Computed values

formula; space group; case; theory; remark; result
Ge- and Ti-codoped o-Hf0.5Zr0.5O2 (Pca2₁), Ge at 3.12% and Ti at 3.12% of the cation sublattice; -; stress-free, Hf15Zr15GeTiO64 SQS supercell, one configuration; PBEsol; not checked against measurements; mean optical permittivity 5.38
layer of surface-bound CH3O on (131)-oriented C54-TiSi2 with silicon–titanium termination (unit cell with a < b < c); -; slab cell with a surface area of 1.11 nm²; rev-vdW-DF2; "not checked against measurements; the surface itself rearranges"; mean formation energy per adsorbate (8.1 per nm², against CH4(g), H2O(g) and H2(g)) -0.07 eV
2×1-reconstructed (100) face of germanium with each row consisting of identically oriented OH–Ge–Ge–H dimers; -; "band of the rock of CH3 bonded to C (the 2nd highest in wavenumber of 3 such; 3 modes per cell) at the reacting site after the step O-H* + Hf(NEtMe)4 → O-Hf(NEtMe)3* + HNEtMe, 1.3 nm² per periodic cell"; r2SCAN+rVV10; "not checked against measurements; this method's intensities are noisy on Si and Ge, and weak ones by twofold or more; the product may have lower forms"; infrared intensity (per cell, field normal to the surface) 17 km/mol
triclinic ordered Hf0.5Zr0.5O2; P-1; boron on the hafnium site (BHf), alloy with ordered site occupancies; r2SCAN with HSE06 band edges + a polaron self-interaction correction; "such peaks were too low in GaN; this method missed its lab check on levels"; emission peak if radiative (electron capture at charge 0) 3.00 eV
lone Ir atom on a substrate-free pristine hexagonal bilayer SiO2 membrane; -; -; rev-vdW-DF2 on r2SCAN+rVV10 geometries; the same calculation in r2SCAN+rVV10 missed its lab check; binding energy (at its deepest site, against the free atom, positive if bound) 1.59 eV
clean W(110); -; "reaction ZrCl4 → ZrCl3* + Cl* at a full inhibitor layer of butanethiol (bound by BuSH → C4H9* + S* + ½ H2; 2.7 per nm²), less one molecule per cell,, in-plane cell area 1.48 nm²"; r2SCAN+rVV10; not checked against measurements; reaction energy (from the separated reactants to the adsorbed products) -2.43 eV
reaction Mo((CH3)3CN)2* → Mo(CH3C(CH2)(CH3)N)((CH3)3CN)* + H* on Mo(321); -; -; optB88-vdW//rev-vdW-DF2; this method puts whole depositions too far uphill; reaction energy (each species adsorbed separately) -0.96 eV
(100) 180° domain wall in orthorhombic Pca21 Hf0.5Zr0.5O2; -; with the tetragonal pattern reversed and the polar layers in register, cations ordered in planes that alternate along c, at -1% biaxial strain across the polar axis; r2SCAN+rVV10; not checked against measurements; "theoretical band gap (of a single domain, on the supercell's k-mesh) 4.52 eV; theoretical band gap (with the walls, on the supercell's k-mesh) 4.38 eV; valence band edge relative to a single domain's 0.14 eV; conduction band edge relative to a single domain's 0.00 eV"